First-principles data

Compound, Symmetry, System, Method, Result
WMoSe4, P-3m1, +3% biaxial strain in the (0001) plane, PET-OMAD-S+D3(BJ) (machine-learned potential), cell volume per atom 19.6 Å³ per atom
LiScO2, P63/mmc, -, LDA, CBM effective mass 0.58 m0